Calculations on Ir3Au (space group P4/mmm, tetragonal) with PBEsol yield a calculated band gap of 0.00 eV.
With HSE06, we obtain for PdNiCuIn (space group Pmmm, orthorhombic) a bulk modulus of 143 GPa.
With MACE-MPA-0 (machine-learned potential), we obtain for Co2Al2Cu (space group R3m) an elastic constant C44 of 52.66 GPa, a Poisson's ratio (Hill average) of 0.320, a longitudinal speed of sound in a polycrystal of 5.645 km/s, a transverse speed of sound in a polycrystal of 2.906 km/s and an elastic Debye temperature of 420.4 K.
With MS2, we obtain for hexagonal Pd2Ge a volume of 14.8 Å³ per atom.